Computed values

## zinc-blende ZnS (No. 216), O$_{i}$, dopant-favourable growth limit, μ_O − μ_O(elemental) = -1.85 eV
r²SCAN with HSE06 band edges results
remark: a lower state may be missing; not checked against measurements
formation energy with Fermi level at valence band top (charge +1): 1.67 eV
formation energy with Fermi level at valence band top (charge 0): 2.17 eV
formation energy with Fermi level at valence band top (charge -1): 5.05 eV
formation energy with Fermi level at valence band top (charge -2): 6.64 eV
formation energy with Fermi level in mid gap: 2.17 eV

## a shorted capacitor of polar (Pca21) Hf0.5Zr0.5O2 (001) between Ti-ended TiN(111) electrodes, 8 cation planes thick, ordered alloy, rock-salt TiN strained to fit the film, abrupt single-domain model, polarization counted from cubic fluorite, with 1/2 H added for each outermost cation at its top interface, polarized toward the top interface
PBEsol with a finer k-mesh on r²SCAN+rVV10 geometries results
remark: not checked against measurements; the reference film became distorted at an interface; includes any change in the interface's reconstruction
energy change from the stoichiometric interface (relative to H2 at 0 K, uncorrected): -0.55 eV per H added

## SiH(SiH$_3$)F-H + F⁻ (aqueous Si-H cleavage, Si cluster model), 3 extra explicit H2O, [etchant] = 1 M, associative pathway
DLPNO-CCSD(T)/CBS//B3LYP-D4 plus ωB97M-V/SMD solvation results
remark: this method missed its lab check; the change with temperature is unreliable
log10 of the Eyring rate per bond in s⁻¹ (80 °C, 1 mol/L of etchant): -3.2

## C (No. 227), Zr$_{C}$, charge -1, spin 1/2, about D2d symmetry, nucleus: C with 4 C at 1.51 to 1.54 Å, 5.07 Å from the atom with the most spin, mean of 8 alike
DFT-HSE06 results
principal ¹³C hyperfine value (smallest in size): 3.38 MHz
principal ¹³C hyperfine value (middle in size): 3.46 MHz
principal ¹³C hyperfine value (largest in size): 3.57 MHz
core-polarization part of the isotropic ¹³C hyperfine coupling: 0.16 MHz